First-principles data

With GGA-PBEsol, we obtain for Mn4GaAlB4 (manganese gallium aluminum boride) (Cmmm) a magnetic moment of 0.1 μB per atom. With LDA, we obtain for intermetallic ErPtCu4 (F-43m) a magnetic moment of 0.4 μB per atom. Calculations on HgMnSSe (R3m) (on the lattice of CdMnSSe) with PBE+rVV10L yield a magnetic moment of 0.0 μB per atom. Calculations on Fe3MnNi2B6 (iron manganese nickel boride) (Amm2) with GGA-PBE yield a magnetic moment of 0.5 μB per atom.